Computed values

At the B3LYP-D4/C-PCM level, the third transition state of OH⁻ attack on the silicon nitride model cluster Si(OH)₃-NH₂ in aqueous solution (Si–N cleavage pathway) (1 further explicit water, etchant at 1 mol/L, associative path; at this point: H transfer) shows a Si–N(leaving group) distance of 2.046 Å and an imaginary frequency magnitude of 871 cm⁻¹.

According to B3LYP-D4/C-PCM, the first transition state in the aqueous cleavage of the Si-N bond of Si(OSiH3)2(NH2)-NHSiH3 (a cluster model of silicon oxynitride) by F⁻ (3 further explicit waters, etchant at 1 mol/L, associative path; at this point: Si-F forms) has a Si–N(leaving group) distance of 1.714 Å, an imaginary frequency magnitude of 75 cm⁻¹, a Si-F distance (forming bond) of 2.442 Å and a bond angle between the attacking and departing groups of 80 deg.

According to B3LYP-D4/C-PCM, the second transition state in the aqueous cleavage of the Si-N bond of Si(NH2)(OH)2-NH2 (a cluster model of silicon nitride) by HF with H3O⁺ (3 further explicit waters, etchant at 1 mol/L, its parts already together, associative path; at this point: 2 H transfers) has a Si–N(leaving group) distance of 1.854 Å and an imaginary frequency magnitude of 452 cm⁻¹.

At the B3LYP-D4/C-PCM level, the third intermediate in the aqueous cleavage of the Si-N bond of Si(NHSiH3)3-NH2 (a cluster model of silicon nitride) by NH2O⁻ (3 further explicit waters, etchant at 1 mol/L, associative path; at this point: adduct) shows a Si–N(leaving group) distance of 2.111 Å.

According to B3LYP-D4/C-PCM, the second intermediate in the aqueous cleavage of the Si-N bond of Si(NH2)3-NH2 (a cluster model of silicon nitride) by H2PO4⁻ (3 further explicit waters, etchant at 1 mol/L, associative path; at this point: adduct) has a Si–N(leaving group) distance of 2.067 Å, a length of the new Si-O bond of 1.768 Å and an entering group–reaction centre–leaving group bond angle of 178 deg.

At the B3LYP-D4/C-PCM level, the first transition state in the aqueous cleavage of the Si-N bond of Si(NHSiH3)2F-NHSiH3 (a cluster model of silicon nitride) by OH⁻ with N(CH3)4⁺ (3 further explicit waters, etchant at 1 mol/L, its parts already together, associative path; at this point: Si-O forms) shows a Si–N(leaving group) distance of 1.713 Å, an imaginary frequency magnitude of 87 cm⁻¹, a Si-O distance (forming bond) of 2.860 Å and a bond angle between the attacking and departing groups of 79 deg.

According to B3LYP-D4/C-PCM, the third transition state in the aqueous cleavage of the Si-N bond of Si(CH2SiH3)(OH)2-NHSiH3 (a cluster model of SiCN) by F⁻ (3 further explicit waters, etchant at 1 mol/L, associative path; at this point: Si-N breaks and H transfer) has a Si–N(leaving group) distance of 2.322 Å and an imaginary frequency magnitude of 302 cm⁻¹.

According to B3LYP-D4/C-PCM, the fifth transition state in the aqueous cleavage of the Si-N bond of Si(NH2)3-NHCH3 (a cluster model of SiCN) by HF with H3O⁺ (3 further explicit waters, etchant at 1 mol/L, its parts already together, associative path; at this point: Si-N breaks) has a Si–N(leaving group) distance of 2.908 Å and an imaginary frequency magnitude of 114 cm⁻¹.

According to B3LYP-D4/C-PCM, the fourth intermediate in the aqueous cleavage of the Si-N bond of Si(NHSiH3)(NH2)2-NHSiH3 (a cluster model of silicon nitride) by HF2⁻ (3 further explicit waters, etchant at 1 mol/L, associative path; at this point: adduct) has a Si–N(leaving group) distance of 1.739 Å, a length of the new Si-F bond of 1.726 Å and an entering group–reaction centre–leaving group bond angle of 91 deg.

According to B3LYP-D4/C-PCM, the first transition state in the aqueous cleavage of the Si-N bond of SiF3-NHSiH3 (a cluster model of silicon nitride) by water (helped by NH4⁺) (3 further explicit waters, etchant at 1 mol/L, associative path; at this point: Si-O forms) has a Si–N(leaving group) distance of 1.675 Å, an imaginary frequency magnitude of 47 cm⁻¹, a Si-O distance (forming bond) of 2.536 Å and a bond angle between the attacking and departing groups of 80 deg.

According to B3LYP-D4/C-PCM, the first intermediate of Si-N bond cleavage by NH₃ in the silicon nitride cluster model Si(NH₂)₂F-NHSiH₃ in water (3 further explicit waters, etchant at 1 mol/L, associative path; at this point: adduct) has a Si–N(leaving group) distance of 1.749 Å, a length of the new Si-O bond of 1.794 Å and an entering group–reaction centre–leaving group bond angle of 89 deg.

At the B3LYP-D4/C-PCM level, the fifth intermediate in the aqueous cleavage of the Si-N bond of Si(NH2)3-N(SiH3)2 (a cluster model of silicon nitride) by HF with HCl (3 further explicit waters, etchant at 1 mol/L, its parts already together, associative path; at this point: adduct) shows a Si–N(leaving group) distance of 2.040 Å.

At the B3LYP-D4/C-PCM level, the third transition state in the aqueous cleavage of the Si-N bond of Si(NH2)2(OH)-NHSiH3 (a cluster model of silicon nitride) by OH⁻ with N(CH3)4⁺ (3 further explicit waters, etchant at 1 mol/L, its parts already together, associative path; at this point: Si-N breaks) shows a Si–N(leaving group) distance of 2.471 Å and an imaginary frequency magnitude of 140 cm⁻¹.

At the B3LYP-D4/C-PCM level, the third transition state in the aqueous cleavage of the Si-N bond of Si(NH2)2F-NHSiH3 (a cluster model of silicon nitride) by F⁻ with NH4⁺ (3 further explicit waters, etchant at 1 mol/L, its parts already together, associative path; at this point: Si-N breaks) shows a Si–N(leaving group) distance of 3.107 Å and an imaginary frequency magnitude of 51 cm⁻¹.

According to B3LYP-D4/C-PCM, the second transition state in the aqueous cleavage of the Si-N bond of Si(NHSiH3)2(NH2)-NH2 (a cluster model of silicon nitride) by H3PO4 (3 further explicit waters, etchant at 1 mol/L, associative path; at this point: Si-N breaks) has a Si–N(leaving group) distance of 2.799 Å and an imaginary frequency magnitude of 84 cm⁻¹.

At the B3LYP-D4/C-PCM level, the first transition state in the aqueous cleavage of the Si-N bond of Si(NHSiH3)2F-NHSiH3 (a cluster model of silicon nitride) by NH2OH (by its O) (3 further explicit waters, etchant at 1 mol/L, associative path; at this point: Si-O forms) shows a Si–N(leaving group) distance of 1.709 Å, an imaginary frequency magnitude of 61 cm⁻¹, a Si-O distance (forming bond) of 2.618 Å and a bond angle between the attacking and departing groups of 78 deg.

According to B3LYP-D4/C-PCM, the second transition state in the aqueous cleavage of the Si-N bond of SiF3-N(SiH3)2 (a cluster model of silicon nitride) by OH⁻ (3 further explicit waters, etchant at 1 mol/L, associative path; at this point: Si-O forms) has a Si–N(leaving group) distance of 1.767 Å, an imaginary frequency magnitude of 37 cm⁻¹, a Si-O distance (forming bond) of 2.636 Å and a bond angle between the attacking and departing groups of 176 deg.

According to B3LYP-D4/C-PCM, the first intermediate in the aqueous cleavage of the Si-N bond of Si(NH2)3-N(SiH3)2 (a cluster model of silicon nitride) by F⁻ with NH4⁺ (3 further explicit waters, etchant at 1 mol/L, its parts already together, associative path; at this point: adduct) has a Si–N(leaving group) distance of 1.826 Å, a length of the new Si-O bond of 1.685 Å and an entering group–reaction centre–leaving group bond angle of 93 deg.

According to B3LYP-D4/C-PCM, Si(NHSiH₃)₂(OH)-NHSiH₃ in water (before reaction begins at the bond denoted by the dash) has a Si–N(leaving group) distance of 1.717 Å.

According to ωB97X-D3(BJ), the gas-phase protolysis SiHCl3 + (CH3)3CNH2 → SiCl3NHC(CH3)3 + H2 has a length of the newly formed Si–N bond in the first product of 1.68 Å, a MBO(Si–N) for the new bond in the first product of 1.31, a partial atomic charge (Hirshfeld) on Si in product 1 of 0.38 e, a d(H–H) of the new bond in the second product of 0.76 Å and an order of the new H–H bond in the second reaction product from Mayer analysis of 1.00.

At the B3LYP-D4/C-PCM level, the first intermediate in the aqueous cleavage of the Si-N bond of Si(NHSiH3)2(OH)-NHSiH3 (a cluster model of silicon nitride) by F⁻ (3 further explicit waters, etchant at 1 mol/L, associative path; at this point: adduct) shows a Si–N(leaving group) distance of 1.744 Å, a length of the new Si-F bond of 1.797 Å and an entering group–reaction centre–leaving group bond angle of 88 deg.

According to B3LYP-D4/C-PCM, the third intermediate in the aqueous cleavage of the Si-N bond of Si(NH2)3-N(SiH3)2 (a cluster model of silicon nitride) by two HF (3 further explicit waters, etchant at 1 mol/L, its parts already together, associative path; at this point: adduct) has a Si–N(leaving group) distance of 1.841 Å.

At the B3LYP-D4/C-PCM level, the first transition state in the aqueous cleavage of the Si-N bond of Si(NH2)2F-NHSiH3 (a cluster model of silicon nitride) by water (helped by ethylenediamine) (3 further explicit waters, etchant at 1 mol/L, associative path; at this point: Si-O forms) shows a Si–N(leaving group) distance of 1.719 Å, an imaginary frequency magnitude of 108 cm⁻¹, a Si-O distance (forming bond) of 2.702 Å and a bond angle between the attacking and departing groups of 79 deg.

At the ωB97X-D3(BJ) level, the transition state of the gas-phase reaction Si(CH3)2(N(CH3)2)2 + SiH(OSiH3)3 → Si(CH3)2(N(CH3)2)(Si(OSiH3)3) + HN(CH3)2 (singlet path; second reactant: a molecular model of a hydride; surface modeled: silica) shows a d(Si–N) of the breaking bond of 1.93 Å, a Mayer bond order of the scissile silicon–nitrogen bond of 0.67, a d(H–Si) of the breaking bond of 2.44 Å, a Mayer bond order of the scissile hydrogen–silicon bond of 0.14, a length of the forming Si–Si bond of 3.04 Å and a Mayer bond-order index for the developing Si-Si bond of 0.36.

At the B3LYP-D4/C-PCM level, SiF₃-NHSiH₃ in water (before reaction begins at the bond denoted by the dash) shows a Si–N(leaving group) distance of 1.665 Å.

At the B3LYP-D4/C-PCM level, the first transition state in the aqueous cleavage of the Si-N bond of Si(OH)3-NHBH2 (a cluster model of SiBN) by HF (3 further explicit waters, etchant at 1 mol/L, associative path; at this point: Si-F forms and H transfer) shows a Si–N(leaving group) distance of 1.746 Å, an imaginary frequency magnitude of 188 cm⁻¹, a Si-F distance (forming bond) of 2.191 Å and a bond angle between the attacking and departing groups of 81 deg.

According to B3LYP-D4/C-PCM, the third transition state in the aqueous cleavage of the Si-N bond of Si(NHSiH3)(NH2)2-NHSiH3 (a cluster model of silicon nitride) by water (3 further explicit waters, in pure water, associative path; at this point: H transfer) has a Si–N(leaving group) distance of 2.050 Å and an imaginary frequency magnitude of 741 cm⁻¹.

According to B3LYP-D4/C-PCM, the fifth transition state in the aqueous cleavage of the Si-N bond of Si(NH2)2F-NHSiH3 (a cluster model of silicon nitride) by HF2⁻ (2 further explicit waters, etchant at 1 mol/L, associative path; at this point: H transfer) has a Si–N(leaving group) distance of 2.027 Å and an imaginary frequency magnitude of 1011 cm⁻¹.

At the B3LYP-D4/C-PCM level, the third intermediate in the aqueous cleavage of the Si-N bond of Si(SiH3)(NH2)2-NHSiH3 (a cluster model of silicon-rich nitride) by acid hydrolysis with H3O⁺ (3 further explicit waters, etchant at 1 mol/L, associative path; at this point: adduct) shows a Si–N(leaving group) distance of 2.042 Å, a length of the new Si-O bond of 1.655 Å and an entering group–reaction centre–leaving group bond angle of 85 deg.

According to ωB97X-D3(BJ), the transition state of the gas-phase reaction Si(CH3)3(NHSi(CH3)3) + SiF(OH)(OSiH3)2 → Si(CH3)3(OSiF(OSiH3)2) + Si(CH3)3(NH2) (singlet path; second reactant: a molecular model of a silanol beside a fluoride; surface modeled: silica) has a d(Si–N) of the breaking bond of 1.89 Å, a Mayer bond order of the scissile silicon–nitrogen bond of 0.78, a d(H–O) of the breaking bond of 1.74 Å, a Mayer bond order of the scissile hydrogen–oxygen bond of 0.09, a Si-O distance (forming bond) of 2.29 Å and a Si–O Mayer bond order (forming bond) of 0.31.

According to B3LYP-D4/C-PCM, the first activated complex in the rupture of the Si–N linkage of SiF₃-N(SiH₃)₂ (cluster representing silicon nitride) by H2O with the participation of H₃PO₄ in the aqueous phase (3 further explicit waters, etchant at 1 mol/L, associative path; at this point: Si-O forms) has a Si–N(leaving group) distance of 1.691 Å, an imaginary frequency magnitude of 137 cm⁻¹, a Si-O distance (forming bond) of 2.334 Å and a bond angle between the attacking and departing groups of 84 deg.

According to B3LYP-D4/C-PCM, the third transition state in the aqueous cleavage of the Si-N bond of Si(NH2)2(OH)-NHSiH3 (a cluster model of silicon nitride) by acetic acid (3 further explicit waters, etchant at 1 mol/L, associative path; at this point: H transfer) has a Si–N(leaving group) distance of 1.733 Å and an imaginary frequency magnitude of 822 cm⁻¹.